Simulation summary

Compound & Space group & Case & Functional & Result \\
\hline
IPW & P-6m2 & - & r²SCAN+rVV10 & calculated band gap 0.0 eV \\
FeMnNiPt & Pmm2 & -1.5% biaxial strain in the (001) plane & MACE-MPA-0 (machine-learned potential) & energy relative to the unstrained cell 6.663 meV/atom; mean in-plane stress, positive in tension -5.395 GPa \\